{"compound": "low-density a-InGaZnO4 model with ρ = 5.24 g·cm⁻³", "system": "O atom (bonded to 1 Ga and 2 Zn; 3.67 Å from the defect) at interstitial H (charge -1; as a hydroxyl; nearest metals Zn at 2.4 Å, Zn at 2.5 Å, Zn at 2.6 Å, In at 3.1 Å and Ga at 3.3 Å)", "method": "DFT-r2SCAN", "remark": "such values missed their lab check; a learned potential made the glass; metals trap two of the electrons, and in HSE06 such forms are almost never as stable as charge +1; includes a lasting rearrangement of the glass", "oxygen-17 quadrupolar coupling C_Q [MHz]": -4.31, "EFG asymmetry parameter η": 0.56}